DFT results

- α-trigermanium tetranitride, +2.4% [11-20] uniaxial strain: r²SCAN (remark: doubtful: two programs disagree under PBEsol) elastic strain energy 5.675 meV/atom
- Hg4Se3S (space group Amm2), -4.5% uniaxial strain along [010]: MACE-MPA-0 (machine-learned potential) elastic strain energy 5.581 meV/atom, σ_uniaxial (tensile > 0) -1.250 GPa
- orthorhombic CsPbBr3 (space group Pnma), +1.6% uniaxial strain along [001], other dimensions held: PBEsol elastic strain energy 0.648 meV/atom, σ_uniaxial (tensile > 0) 0.343 GPa
- GeHg2Te4 (space group I-4), [001]–[100] shear strain: +2.25%: r²SCAN elastic strain energy 0.944 meV/atom, tangential stress 0.403 GPa
- HfCo2Ga intermetallic (space group Fm-3m), -3% [111] uniaxial strain: HSE06 (remark: doubtful) elastic strain energy 10.13 meV/atom, σ_uniaxial (tensile > 0) -7.400 GPa
- Al3AsPSb (space group Cm), [010]–[001] shear strain: +4.5%: PET-OMat-S+D3(BJ) (machine-learned potential) elastic strain energy 5.795 meV/atom, tangential stress 1.736 GPa
- Cd2SnGeP4 (space group I-4), +3.6% biaxial strain in the (100) plane: r²SCAN elastic strain energy 17.52 meV/atom, half-trace of the in-plane stress tensor (compression negative) 3.139 GPa
- 2H-silver aluminium oxide, biaxially strained by -0.75% in the (11-20) plane: PBEsol elastic strain energy 1.688 meV/atom, half-trace of the in-plane stress tensor (compression negative) -3.335 GPa
- tantalum ruthenium germanide TaRu3Ge2 (space group P4/mmm), +1.6% [001] uniaxial strain: r²SCAN (remark: doubtful) elastic strain energy 2.700 meV/atom
- Hf2PtSSe3Te2 (space group Cm), biaxially strained by +2% in the (001) plane: SevenNet-l3i5+D3(BJ) (machine-learned potential) elastic strain energy 5.140 meV/atom, half-trace of the in-plane stress tensor (compression negative) 1.672 GPa
- sodium silver lithium antimonide NaAgLiSb (space group P6_3mc), biaxially strained by -0.5% in the (0001) plane: PBEsol elastic strain energy 0.315 meV/atom, half-trace of the in-plane stress tensor (compression negative) -0.478 GPa
- SrZnO2 (strontium zincate) (space group R-3m), biaxially strained by +2% in the (10-10) plane: r²SCAN elastic strain energy 6.451 meV/atom, half-trace of the in-plane stress tensor (compression negative) 2.737 GPa
- Al2NP (space group R3m), biaxially strained by -3% in the (0001) plane: r²SCAN elastic strain energy 23.15 meV/atom, half-trace of the in-plane stress tensor (compression negative) -7.821 GPa
- InAlO3 (space group R3m), +1.5% uniaxial strain along [11-20]: r²SCAN elastic strain energy 1.552 meV/atom, σ_uniaxial (tensile > 0) 3.156 GPa
- Hg3SSe2 (space group P3m1), -0.8% uniaxial strain along [11-20]: r²SCAN elastic strain energy 0.178 meV/atom, σ_uniaxial (tensile > 0) -0.273 GPa
- t-zirconium oxide, biaxially strained by -1% in the (100) plane: r²SCAN elastic strain energy 2.392 meV/atom, half-trace of the in-plane stress tensor (compression negative) -3.110 GPa